Simulation summary

Task: estimate the HSE06 result for a film, in (010) orientation, of IrNiO4 (approximately 12 Å in thickness, {110}-oriented in the parent tetragonal frame, sulfur in place of the outermost oxygen).
Answer: net magnetic moment μ 0.3 μB per atom

Task: estimate the DD-RSH-CAM result for a neutral copper interstitial (Cu_i) in NaSnGaF6 (P312, No. 149) (27-atom host supercell).
Answer: calculated largest gap near EF 5.782 eV, calculated highest occupied to lowest unoccupied eigenvalue gap 5.782 eV, net μ_spin per cell 1 Bohr magnetons and maximum site-projected spin moment 0.834 Bohr magnetons

Q: What does r2SCAN+SOC give for MoPt2Ag(110) (P4/mmm, No. 123) (7.9 Å thick film)?
A: The density of states N(E) averaged over approximately EF ± 0.2 eV is 0.680 states/eV per atom.

Q: What does r2SCAN give for a tin dopant on a copper site (SnCu) in Cu2CdSiS4 (Pmn2_1, No. 31) (substituted fraction x = 1/8) (remark: doubtful: the cells may be in different spin or electronic states, so their differences needn't come from the stated change)?
A: The calculated largest gap near EF is 1.269 eV and the calculated highest occupied to lowest unoccupied eigenvalue gap is 0.000 eV.
In experiments on undoped Cu2CdSiS4 (orthorhombic, Pmn21), the band gap is 2.45 eV.

Task: estimate the HSE06 result for a neutral Sn vacancy (site 2 of 2) in TiSn2PtSe8 (P1) (24-atom cell).
Answer: density of states N(E) averaged over approximately EF ± 0.4 eV 0.102 states/eV per atom

Q: What does HISS give for SrTiF6 (Fm-3m, No. 225) (remark: doubtful)?
A: The average electron effective mass is 4.97 m_0.

Q: What does HSE06 give for VAu3(110) (P4/nmm, No. 129) (11.0 Å thick film)?
A: The density of states N(E) averaged over approximately EF ± 0.2 eV is 0.368 states/eV per atom.

Task: estimate the PBEsol result for TiTa4Mo5 (P4/mmm).
Answer: lowest zone-centre optic mode frequency (negative when imaginary) 38.82 cm⁻¹